compound, symmetry, case, theory, remark, result
Hf0.5Zr0.5O2/SiO2 on Si(001), -, Si atom (bonded to 1 H at 1.45 Å and 3 O at 1.59 to 1.69 Å; bonded to the added H; 2.3 Å into the amorphous SiO2 from the SiO2/Hf0.5Zr0.5O2 interface nearest the channel's lower face) at interstitial H (charge -1; 2.5 Å into the amorphous SiO2 from the SiO2/Hf0.5Zr0.5O2 interface nearest the channel's lower face) in a stack, PBEsol ΔSCF on HSE06 geometries, atoms' shifts narrowly missed their lab check; one small model of the interface; atoms move off their sites; the frozen core made Si's shifts 12% too large in test molecules; includes this model's interface dipole, "silicon 2p core-electron binding energy relative to its average inside the Si with the defect absent 3.15 eV; initial-state Si 2p CLS vs. the mean line of the defect-free Si interior 1.22 eV; ΔBE(Si 2p), final-state term, w.r.t. mean line inside defect-free Si 1.93 eV"
alpha-tin(II) oxide, P4/nmm, "complex of sodium incorporated on the tin sublattice and yttrium incorporated on the tin sublattice, charge 0, atom: Na with 4 O at 2.30 to 2.35 Å, part of the defect", HSE06 ΔSCF on r2SCAN geometries, "such values missed their lab check, which had only other elements", Na 1s BE shift referenced to the sodium-on-tin defect with charge -1 0.29 eV
"surface reaction SiCl4* → SiCl3* + Cl* on NiSi (111), Ni/Si-terminated, carrying 1.9 EtCp per nm² beforehand", -, surface cell area 1.54 nm², harmonic transition-state theory on r2SCAN+rVV10//rev-vdW-DF2, "the same calculation in rev-vdW-DF2 missed its lab check on clean surfaces' barriers; may be too fast, as any rise to the separated fragments isn't counted", "log10 of the forward rate constant in s⁻¹ at 200 °C 6.0; log10 of the forward rate constant in s⁻¹ at 300 °C 7.1; log10 of the forward rate constant in s⁻¹ at 400 °C 7.9; log10 of the probability of reaction per impinging gas molecule at 300 °C, provided the layer does not block it -4.9"
an extra W atom in hydrogenated amorphous silicon carbonitride (SiCN:H) with 21% H, -, "charge +2, mean over cells' lowest sites", r²SCAN, the glass is a bond-switching model; the guest binds to a flaw of the glass in some cells, net Bader charge of W 1.96 e; total spin moment of the cell 0.0 Bohr magnetons
a-SiBCN containing 8 at.% H (Si28B24N54C8H10 cell), -, "reaction B-N + HBr → B-Br + H-N of one molecule with one B-N bond, one 1.45 Å bond, chosen for its low-lying saddle point, between the attacked B (bonded to 3 N) and the leaving N (bonded to 1 H and 2 B, at 104° and 118° to the bond)", r2SCAN on r2SCAN+rVV10 geometries, the same calculation in r2SCAN+rVV10 missed its lab check on reaction energies; the glass is a bond-switching model; this glass's gap and easiest reactions may be those of defects; the molecule splits at another bond first; the attacked bond doesn't fully break, energy of the product minus that of the free molecule plus the empty glass -1.21 eV
amorphous indium gallium zinc oxide with an atomic ratio of In:Ga:Zn = 3:1:1, -, "O atom (neighbours In at 2.07 Å (which has 4 O), Zn at 2.08 Å (4 O), In at 2.16 Å (6 O), In at 2.21 Å (6 O)), pristine, quenched model 7, 1 eV broadening, energies calibrated against the measured ZnO peak", r2SCAN with a full core hole, such values missed their lab check; a learned potential made the glass, leading-edge position of the O K-edge XAS at σ_abs = 0.25 Mb 531.63 eV; centroid energy of the O K-edge absorption spectrum between 528 and 548 eV 538.45 eV; O K-edge NEXAFS peak position (1st of 2) 534.2 eV; energy position of oxygen K-edge XANES peak 2 of 2 537.5 eV
amorphous indium gallium zinc oxide with an atomic ratio of In:Ga:Zn = 1:3:2, -, "Ga atom (bonded to 4 O; 3.73 Å from the defect) at an O vacancy (charge 0; the missing O was bonded to 2 Ga and 1 Zn; nearest metals Ga at 1.5 Å, Ga at 1.5 Å, Zn at 2.0 Å, Ga at 2.9 Å and Zn at 3.5 Å)", LAK on r2SCAN geometries, such values missed their lab check; a learned potential made the glass, C_Q (e²qQ/h) of ⁷¹Ga 7.8 MHz
amorphous indium gallium zinc oxide with an atomic ratio of In:Ga:Zn = 2:1:1, -, "O atom (neighbours Zn at 2.07 Å (which has 4 O), In at 2.15 Å (5 O), In at 2.26 Å (5 O), In at 2.35 Å (6 O)), pristine, quenched model 5, 1 eV broadening, energies calibrated against the measured ZnO peak", LAK with a full core hole on r2SCAN geometries, not checked against measurements; a learned potential made the glass, O K-edge absorption cross section at the 1st of 2 peaks 0.96 Mb; O K-edge XAS intensity at the top of peak 2 of 2 (as a cross section) 0.84 Mb
bare monoclinic ZrO2(-111), -, "surface Zr atom (bonded to 6 O, and to F of the adsorbate; 0.9 Å below the adsorbate-free surface's top heavy atom; one of 3 alike) beside reacted SF4 (split into F3S (on O and Zr) and F (on Zr)), coverage 0.75 per nm²", r2SCAN on r2SCAN+rVV10 geometries, other products may be lower, "ground-state Bader charge of Zr 2.64 e; Bader charge on core-ionised Zr, counting the hole's positive charge 2.70 e; max–min spread in initial-state Zr 3d5/2 chemical shifts among like atoms 0.26 eV"
4H-carborundum, -, "complex of magnesium incorporated on the silicon sublattice and nitrogen incorporated on the carbon sublattice, 4H polytype, charge +1, spin 1, on the hexagonal site of C and the quasi-cubic site of Si, about Cs symmetry, nucleus: Si with 4 C at 1.85 to 1.88 Å, 1.85 Å from the atom with the most spin, mean of 2 alike, the higher in isotropic coupling's size of 2 such", HSE, the isotropic part lacks core polarization, eigenvalue of A(²⁹Si) closest to zero 13.4 MHz; median-magnitude eigenvalue of A(²⁹Si) 13.5 MHz; ²⁹Si HF tensor principal value Aii (largest in magnitude) 14.1 MHz
amorphous In2O3, -, "H atom (of a hydroxyl; nearest O at 0.969 and 3.08 Å; its O has In at 2.21 Å (which has 6 O), In at 2.24 Å (6 O), In at 2.25 Å (6 O); H at 1.64 Å) at two interstitial H from a split H2 (charge 0; as one H on metal and a hydroxyl; the metals nearest to either H are In at 1.7 Å, In at 2.7 Å, In at 2.8 Å, In at 2.9 Å and In at 3.2 Å)", LAK on r2SCAN geometries, "such values missed their lab check, which had only other elements; a learned potential made the glass; includes a lasting rearrangement of the glass", C_Q(²H) 0.284 MHz; asymmetry parameter of the nuclear quadrupole interaction 0.02
rhodium monosilicide, Pnma, "cobalt impurity atoms dissolved, rich limits from the elemental reference phases or the onset of spontaneous vacancy formation, neglecting secondary compound phases", RPBE on r2SCAN geometries, not checked against measurements, "activation energy for interstitial diffusion at equilibrium under Rh-rich conditions, referenced to the most stable site 2.37 eV; activation energy for interstitial diffusion at equilibrium under Si-rich conditions, referenced to the most stable site 3.95 eV"
Fd-3m germanium host with vanadium impurities at 3.12% occupancy of the Ge site (1.4×10²¹ cm⁻³), -, "periodically doped with neutral impurities, r2SCAN cell parameters from before doping, excluding SOC, CB edge read at the L point", HSE06 on r2SCAN geometries, not checked against measurements, "minority-channel V d-level centroid in the conduction band, E − E_VBM 2.34 eV; lower band edge of the minority-spin V d states inside the conduction band, above EV 2.34 eV; E_top of the minority-spin V d conduction-band level − E_VBM 2.34 eV; occupancy f of the V-d level in the CB (minority spin) 0.0 %; V weight of the minority-spin V d level in the CB 42 %"
B1 magnesium monoxide, -, "sulfur incorporated on the oxygen sublattice, charge +3, spin 1/2, about C1 symmetry, nucleus: S with 1 O at 1.69 Å and 6 Mg at 2.20 to 2.74 Å, part of the defect and with the most spin", PBEsol on HSE06 geometries, this charge is never the stable one, net unpaired spin inside the atomic Voronoi polyhedron 0.319 electrons
amorphous indium gallium zinc oxide with an atomic ratio of In:Ga:Zn = 3:2:1, -, "H atom (neighbours Ga at 1.57 Å (which has 3 O), Zn at 1.88 Å (4 O); nearest O at 2.42 and 2.62 Å) at an O vacancy with one H 3.5 Å away (charge -1; as H on metal; the missing O was bonded to 1 Ga and 3 Zn; the metals nearest to the vacant site are Zn at 1.5 Å, Ga at 1.7 Å, Zn at 2.0 Å, In at 3.3 Å and Ga at 3.5 Å)", HSE06 on r2SCAN geometries, "such values missed their lab check, which had only other elements; a learned potential made the glass; metals trap two of the electrons, and in HSE06 such forms are almost never as stable as charge +1", C_Q(²H) 0.087 MHz; asymmetry parameter of the nuclear quadrupole interaction 0.15
"fluorinated monoclinic HfO2(-111), with 18.3 F per nm²", -, "C atom (bonded to 3 H and N; one of 2 alike) of intact adsorbed HNMe2, coverage 0.76 per nm²", r2SCAN ΔSCF on r2SCAN+rVV10 geometries, "its lab check passed, but had no case like this; the surface is metastable, as it has a lower form; a bond of the surface opens", "C 1s core ionization energy (relative to the vacuum level of the surface with no adsorbate, calibrated using one experimental peak) 291.62 eV"
carbon, Fd-3m, "sodium at a substitutional site, charge -1, spin 1, about C2v symmetry, nucleus: C with 4 C at 1.47 to 1.55 Å, 1.47 Å from the atom with the most spin, mean of 6 alike", r2SCAN on HSE06 geometries, in a test radical the isotropic part was over 25% off the all-electron value, ¹³C Fermi contact term a -11.1 MHz; anisotropic ¹³C HFC A_aniso (A∥ = A_iso + 2A_aniso) -0.55 MHz
bare anatase TiO2(001), -, "etch step *TiF2 + HF(g) → *TiF2-F + H (on 1 F) (HF splitting its H-F bond; once the site has reacted with 2 HF), 1.28 nm² surface cell", r2SCAN+rVV10, "not checked against measurements; a barrierless path may exist; a higher saddle may lie on the way; a lower path may exist; other bonds change too; the product isn't quite the equation's; the saddle may be that of another motion; the surface is metastable, as it has a lower form", "Ea,rev 1.40 eV"
θ-aluminum(III) oxide, -, "complex of silicon incorporated on the aluminum sublattice and interstitial hydrogen, charge +1, spin 1/2, on the Al site with 4 O at a mean 1.77 Å, about C1 symmetry, nucleus: O with 3 Al at 1.76 to 1.86 Å, 2.27 Å from the atom with the most spin", PBEsol on HSE06 geometries, this charge is never the stable one, ¹⁷O hyperfine coupling (Axx + Ayy + Azz)/3 -27.4 MHz; anisotropic ¹⁷O hyperfine coupling constant b (A∥ = a + 2b) -5.57 MHz; ¹⁷O NQCC 2.78 MHz; net unpaired spin inside the atomic Voronoi polyhedron 0.034 electrons
stepped V(110) surface with a single Cu adatom at a close-packed step, -, -, transition-state theory on PBEsol, the same calculation in r2SCAN+rVV10 missed its lab check on barriers, "hopping rate per path along the step edge, at its foot, at 25 °C 6.3e+07 s⁻¹; hopping rate per path along the step edge, at its foot, at 100 °C 5.3e+08 s⁻¹; hopping rate per path along the step edge, at its foot, at 250 °C 5.9e+09 s⁻¹; hopping rate per path along the step edge, at its foot, at 400 °C 2.3e+10 s⁻¹"
rock-salt MgO with 1 Ti for Mg and 2 Li for Mg in 16 formula units, -, "lowest arrangement found, stress-free, space group I4/mmm, pseudocubic axes a ≤ b ≤ c, single domain at 0 K and fixed strain", LDA, "the same calculation in r2SCAN+rVV10 missed its lab check; r2SCAN+rVV10 misses the rise in permittivity seen in real (Be,Mg)O films", Tr(ε_static)/3 12.7; total (electronic + ionic) dielectric constant along a 12.5; static dielectric constant along b 12.8; c-axis static dielectric constant 12.8
aqueous H2O2/F⁻ oxidation of the Ge-Si bond in a GeH(SiH3)2-SiH3 cluster representing SiGe, -, "3 more explicit waters, c(etchant) = 1 mol/L, etchant preassembled, oxidation in multiple steps", ωB97M-V/C-PCM//B3LYP-D4, this method missed its lab check; the change with temperature is unreliable; ωB97M-V's barriers for Ge and SiGe are far above those from measured etch rates, log10 of the per-bond transition state theory rate in s⁻¹ at 80 °C with 1 M preformed etchant complex -2.5
interstitial O2 molecule in amorphous In-Ga-Zn oxide (In:Ga:Zn = 1:4:1), -, -, DD-PBE0, "a learned potential made the glass; not checked against measurements, and a related check on crystals missed", std. dev. of the (0/-2) CTL over sites bordering voids 0.23 eV; std. dev. of the (0/-1) CTL over sites bordering voids 0.35 eV; std. dev. of the (-1/-2) CTL over sites bordering voids 0.30 eV
gold dialuminide, Fm-3m, "vacancy-mediated migration of bismuth, substitutional on the Al site, paired with an Al vacancy, chemical potentials limited by the elemental phases or spontaneous vacancy formation, competing compounds neglected", RPBE on r2SCAN geometries, the same calculation in r2SCAN missed its lab check; an upper bound; diffusion in real samples may be far faster, "Ea for diffusion, equilibrium cv, Au-rich 1.11 eV; Ea for diffusion, equilibrium cv, Al-rich 1.74 eV"
Ga-Zn-O in the amorphous phase (Ga:Zn at. ratio 1:2), -, "Zn atom (neighbours O at 1.91, 1.93, 2.03 and 2.04 Å; nearest metal Zn at 2.92 Å), pristine, quenched model 3", r²SCAN, not checked against measurements; a learned potential made the glass, initial-state chemical shift of the Zn 1s binding energy from its mean in the defect-free film -0.05 eV
Ga2O3 (amorphous), -, "Ga atom (bonded to 4 O; 3.24 Å from the defect) at an O vacancy holding one H (charge -1; as H on metal; the missing O was bonded to 3 Ga; nearest metals Ga at 1.6 Å, Ga at 1.9 Å, Ga at 2.1 Å, Ga at 3.2 Å and Ga at 3.4 Å)", HSE06 on r2SCAN geometries, such values missed their lab check; a learned potential made the glass; metals trap two of the electrons, C_Q (e²qQ/h) of ⁷¹Ga -17.1 MHz
IrSi, Pnma, "dissolved Re, rich limits set by the pure elements or spontaneous vacancies, ignoring other compounds", RPBE on r2SCAN geometries, not checked against measurements, "activation energy for interstitial diffusion at equilibrium under Ir-rich conditions, referenced to the most stable site 3.43 eV; activation energy for interstitial diffusion at equilibrium under Si-rich conditions, referenced to the most stable site 4.76 eV"
amorphous In-Zn oxide (In:Zn = 2:1), -, "O atom (bonded to 3 In; 2.44 Å from the defect) at an O vacancy holding one H (charge -1; as H on metal; the missing O was bonded to 2 In and 2 Zn; nearest metals Zn at 1.8 Å, In at 1.8 Å, Zn at 2.3 Å, In at 2.3 Å and Zn at 3.3 Å)", r²SCAN, "such values missed their lab check; a learned potential made the glass; the structure isn't a minimum in HSE06; it may ionize in a larger cell; metals trap two of the electrons, and in HSE06 such forms are almost never as stable as charge +1", ¹⁷O NMR quadrupolar coupling parameter C_Q 4.04 MHz; asymmetry parameter of the nuclear quadrupole interaction 0.44
germanium, Fd-3m, "ordered alloy with Ga substituting for 1 of 16 Ge atoms, charge-neutral Ge15Ga cell with F-43m symmetry, sheared on the (111) plane in the [11-2] direction, remaining stresses relaxed to zero", r²SCAN, -, τ_true at shear strain γ = 1.4% 0.48 GPa; τ_true at shear strain γ = 3.5% 1.23 GPa; τ_true at shear strain γ = 7% 2.35 GPa; τ_true at shear strain γ = 10.5% 3.44 GPa; τ_true at shear strain γ = 14% 4.39 GPa; τ_true at shear strain γ = 17.5% 5.21 GPa
zincblende zinc telluride, -, "complex of phosphorus incorporated on the tellurium sublattice and a zinc vacancy defect, most stable geometry for each charge state", DD-r2SCAN, the pair may not be bound; not checked against measurements, charge-state transition level (3−/2−) referenced to the VBM 1.79 eV; pressure coefficient of ε(-2/-3) − EV -26 meV/GPa; pressure coefficient of the energy separation from the (-2/-3) level up to the CBM 132 meV/GPa
bare β-Si3N4(0001), -, "O atom (bonded to C; one of 3 alike) of intact adsorbed W(CO)6, coverage 0.67 per nm²", HSE06 ΔSCF on r2SCAN+rVV10 geometries, "its lab check passed, but had no case like this; the surface is metastable, as it has a lower form", "O 1s core ionization energy (relative to the vacuum level of the surface with no adsorbate, calibrated using one experimental peak) 536.72 eV"
amorphous indium gallium zinc oxide with an atomic ratio of In:Ga:Zn = 2:1:2, -, "Ga atom (bonded to 4 O at 1.82 to 1.86 Å), pristine, quenched model 7", HSE06 on r2SCAN geometries, such values missed their lab check; a learned potential made the glass, C_Q (e²qQ/h) of ⁷¹Ga -10.1 MHz